DFT results

harmonic transition-state theory on optB88-vdW//rev-vdW-DF2 run on the reaction BCl* + H* → HCl* + B* on Ir(111) (remark: the same calculation in rev-vdW-DF2 missed its lab check on barriers; only an estimate, as no saddle converged) finished: log10 k_fwd (s⁻¹ per site, unit coverages) at 200 °C = -7.1, log10 k_fwd (s⁻¹ per site, unit coverages) at 300 °C = -3.6, log10 k_fwd (s⁻¹ per site, unit coverages) at 400 °C = -1.1, common logarithm of the rate constant of the back reaction in s⁻¹ per site, at 300 °C and unit coverages = 11.3
harmonic transition-state theory on r2SCAN+rVV10//rev-vdW-DF2 run on reaction Ru(CH2CHCHCH2)(PhEt)* → Ru(cyclo[C(CHCH3)CHCHCHCHCH])(CH2CHCHCH2)* + H* on Ru(10-11), PhEt: ethylbenzene (remark: the same calculation in rev-vdW-DF2 missed its lab check on barriers; the barrier may be far too high, as the path may not begin at the reactant's lowest pose) finished: decadic logarithm of the forward rate coefficient in s⁻¹ at 200 °C = 5.1, decadic logarithm of the forward rate coefficient in s⁻¹ at 300 °C = 6.5, decadic logarithm of the forward rate coefficient in s⁻¹ at 400 °C = 7.5, log₁₀ of the surface reaction probability per collision from the gas phase at 300 °C = 0.0
harmonic transition-state theory on r2SCAN+rVV10//rev-vdW-DF2 run on AlI3(ads) → AlI2(ads) + I(ads) on Al-terminated Al3Ta(110) (remark: the same calculation in rev-vdW-DF2 missed its lab check on barriers) finished: decadic logarithm of the forward rate coefficient in s⁻¹ at 200 °C = 8.5, decadic logarithm of the forward rate coefficient in s⁻¹ at 300 °C = 9.1, decadic logarithm of the forward rate coefficient in s⁻¹ at 400 °C = 9.6, common logarithm of the rate constant of the back reaction in s⁻¹ per site, at 300 °C and unit coverages = 11.4, log₁₀ of the surface reaction probability per collision from the gas phase at 300 °C = 0.0
harmonic transition-state theory on rev-vdW-DF2 run on reaction SiH* → H* + Si* on Mo/Si-terminated tetragonal MoSi2(110) (remark: this method missed its lab check on barriers) finished: decadic logarithm of the forward rate coefficient in s⁻¹ at 200 °C = 11.4, decadic logarithm of the forward rate coefficient in s⁻¹ at 300 °C = 11.7, decadic logarithm of the forward rate coefficient in s⁻¹ at 400 °C = 11.9, common logarithm of the rate constant of the back reaction in s⁻¹ per site, at 300 °C and unit coverages = 10.9
harmonic transition-state theory on r2SCAN+rVV10//rev-vdW-DF2 run on the reaction CoO(CH2CHCH2)* → Co(CH2CHCH2)* + O* on Co(0001) (remark: the same calculation in rev-vdW-DF2 missed its lab check on barriers) finished: decadic logarithm of the forward rate coefficient in s⁻¹ at 200 °C = 7.6, decadic logarithm of the forward rate coefficient in s⁻¹ at 300 °C = 8.5, decadic logarithm of the forward rate coefficient in s⁻¹ at 400 °C = 9.1, common logarithm of the rate constant of the back reaction in s⁻¹ per site, at 300 °C and unit coverages = 11.7
harmonic transition-state theory on r2SCAN+rVV10//rev-vdW-DF2 run on AlBr2I(ads) → AlBrI(ads) + Br(ads) on Al-terminated Al3Ti(110) (remark: the same calculation in rev-vdW-DF2 missed its lab check on barriers) finished: decadic logarithm of the forward rate coefficient in s⁻¹ at 200 °C = 11.5, decadic logarithm of the forward rate coefficient in s⁻¹ at 300 °C = 11.7, decadic logarithm of the forward rate coefficient in s⁻¹ at 400 °C = 11.8, common logarithm of the rate constant of the back reaction in s⁻¹ per site, at 300 °C and unit coverages = 11.7, log₁₀ of the surface reaction probability per collision from the gas phase at 300 °C = 0.0
harmonic transition-state theory on optB88-vdW//rev-vdW-DF2 run on AlCl + H → Al + HCl (all species adsorbed on Al-terminated RuAl(100)) (remark: the same calculation in rev-vdW-DF2 missed its lab check on barriers; the path may rise further; only an estimate, as no saddle converged) finished: log10 k_fwd (s⁻¹ per site, unit coverages) at 200 °C = -6.0, log10 k_fwd (s⁻¹ per site, unit coverages) at 300 °C = -2.4, log10 k_fwd (s⁻¹ per site, unit coverages) at 400 °C = 0.1
harmonic transition-state theory on optB88-vdW//rev-vdW-DF2 run on the reaction Ti(NH)Cl4* → Ti(HCl)NCl3* on N/Ti-terminated TiN(100) (remark: the same calculation in rev-vdW-DF2 missed its lab check on barriers; no saddle was found on the path) finished: decadic logarithm of the forward rate coefficient in s⁻¹ at 200 °C = -0.5, decadic logarithm of the forward rate coefficient in s⁻¹ at 300 °C = 2.1, decadic logarithm of the forward rate coefficient in s⁻¹ at 400 °C = 4.0
harmonic transition-state theory on rev-vdW-DF2 run on the reaction Mo(NH2)Cl2* → MoCl2* + NH2* on Mo/N-terminated β-Mo2N(001) (remark: this method missed its lab check on barriers) finished: decadic logarithm of the forward rate coefficient in s⁻¹ at 200 °C = 5.7, decadic logarithm of the forward rate coefficient in s⁻¹ at 300 °C = 7.0, decadic logarithm of the forward rate coefficient in s⁻¹ at 400 °C = 7.9, common logarithm of the rate constant of the back reaction in s⁻¹ per site, at 300 °C and unit coverages = 8.4
harmonic transition-state theory on optB88-vdW//rev-vdW-DF2 run on SiHF(ads) → SiH(ads) + F(ads) on Si-terminated NiSi2(111) (remark: the same calculation in rev-vdW-DF2 missed its lab check on barriers) finished: decadic logarithm of the forward rate coefficient in s⁻¹ at 200 °C = 5.3, decadic logarithm of the forward rate coefficient in s⁻¹ at 300 °C = 6.6, decadic logarithm of the forward rate coefficient in s⁻¹ at 400 °C = 7.5, common logarithm of the rate constant of the back reaction in s⁻¹ per site, at 300 °C and unit coverages = 4.2
harmonic transition-state theory on optB88-vdW//rev-vdW-DF2 run on surface reaction C5H4(C2H5)* + O* → cyclo[C(CH2CH2)CHCHCHCH]* + OH* on the (110) facet of Mo (remark: the same calculation in rev-vdW-DF2 missed its lab check on barriers) finished: log10 k_fwd (s⁻¹ per site, unit coverages) at 200 °C = -1.5, log10 k_fwd (s⁻¹ per site, unit coverages) at 300 °C = 0.9, log10 k_fwd (s⁻¹ per site, unit coverages) at 400 °C = 2.5, common logarithm of the rate constant of the back reaction in s⁻¹ per site, at 300 °C and unit coverages = 7.2
harmonic transition-state theory on RPBE//rev-vdW-DF2 run on N2H4* dissociation to 2 NH2* on the Rh(111) surface covered with 7.9 NH per nm², 1.01 nm² cell (remark: the layer rearranges into a higher form than its reference, and a lower one may exist; the barrier may be too high, as the path starts above the reactants' lowest state; the reactant is unbound in this method, so this means little) finished: decadic logarithm of the forward rate coefficient in s⁻¹ at 200 °C = 1.6, decadic logarithm of the forward rate coefficient in s⁻¹ at 300 °C = 3.5, decadic logarithm of the forward rate coefficient in s⁻¹ at 400 °C = 4.8
harmonic transition-state theory on RPBE//rev-vdW-DF2 run on the reaction RhCl3* → RhCl2* + Cl* on Si-terminated MnP-type RhSi(011) (axes b < a < c) precovered with 3.8 N(CH3)2 per nm², 1.58 nm² cell (remark: the layer rearranges into a higher form than its reference, and a lower one may exist; an adsorbed state may be short-lived; it may split as it lands; may be too fast, as any rise to the separated fragments isn't counted) finished: decadic logarithm of the forward rate coefficient in s⁻¹ at 200 °C = 8.9, decadic logarithm of the forward rate coefficient in s⁻¹ at 300 °C = 9.6, decadic logarithm of the forward rate coefficient in s⁻¹ at 400 °C = 10.0
harmonic transition-state theory on RPBE//rev-vdW-DF2 run on reaction Ti(N(CH3)2)2* → Ti(N(CH3)2)* + N(CH3)2* on Si-terminated C54-TiSi2(111) finished: decadic logarithm of the forward rate coefficient in s⁻¹ at 200 °C = 13.0, decadic logarithm of the forward rate coefficient in s⁻¹ at 300 °C = 13.1, decadic logarithm of the forward rate coefficient in s⁻¹ at 400 °C = 13.1, common logarithm of the rate constant of the back reaction in s⁻¹ per site, at 300 °C and unit coverages = 11.3
harmonic transition-state theory on rev-vdW-DF2 run on reaction WHCp2* → WH(Cp)* + (Cp)* on W(110) (remark: this method missed its lab check on barriers) finished: decadic logarithm of the forward rate coefficient in s⁻¹ at 200 °C = 10.3, decadic logarithm of the forward rate coefficient in s⁻¹ at 300 °C = 10.7, decadic logarithm of the forward rate coefficient in s⁻¹ at 400 °C = 11.0, common logarithm of the rate constant of the back reaction in s⁻¹ per site, at 300 °C and unit coverages = 8.2
harmonic transition-state theory on optB88-vdW//rev-vdW-DF2 run on CHCHCHCHCHO* + O* → CHCHCCHCHO* + OH* on Cu(111) (remark: the same calculation in rev-vdW-DF2 missed its lab check on barriers) finished: log10 k_fwd (s⁻¹ per site, unit coverages) at 200 °C = 5.5, log10 k_fwd (s⁻¹ per site, unit coverages) at 300 °C = 6.9, log10 k_fwd (s⁻¹ per site, unit coverages) at 400 °C = 7.8, common logarithm of the rate constant of the back reaction in s⁻¹ per site, at 300 °C and unit coverages = 5.6